ScInN2 (P-1), neutral Sc vacancy (site 2 of 2), 24-atom cell | LAK | net spin moment of the cell 2.959 μB | largest spin moment on one atom 0.304 μB